r2SCAN run on L10 FeNi, (110) slab, 10.5 Å film finished: magnetic moment = 1.76 Bohr magnetons per atom
PET-OMAD-S+D3(BJ) (machine-learned potential) run on 3R-MoSe2 [R3m], sheet, 1 layer finished: cleavage energy = 0.87 J m-2
r2SCAN run on Ga3Pt2 [P-3m1], (0001) slab, 10.5 Å film (remark: doubtful) finished: density of states N(E) averaged over approximately E_F ± 0.2 eV = 0.213 states/eV per atom
PBEsol run on CoAgAl2 [P4/mmm], (110) surface, 6.1 Å film (remark: doubtful) finished: DOS spin polarization near E_F = -20.78 %